We ran PBEsol on tetragonal AuCuHgSiS4 (space group I-4) and found that its frequency of the lowest Γ-point optical mode (negative values denote imaginary frequencies) is 12.35 cm^-1. When InAl3Sb2P2 (space group P3m1) (+1% uniaxial strain along [1-100]) is calculated with PET-MAD-S 1.6 (machine-learned potential), the frequency of the lowest Γ-point optical mode (negative values denote imaginary frequencies) is 42.73 cm^-1. When triclinic SrCuAgGeS3Se (space group P1) is calculated with HSE06 (remark: doubtful: this method may have relaxed the cell to another structure than the given one), the frequency of the lowest Γ-point optical mode (negative values denote imaginary frequencies) is 28.94 cm^-1. We ran PBEsol on tetragonal Ag2Cu2TiTe4 (space group I-42m) (+1.5% equibiaxial strain in (001)) and found that its frequency of the lowest Γ-point optical mode (negative values denote imaginary frequencies) is 47.55 cm^-1.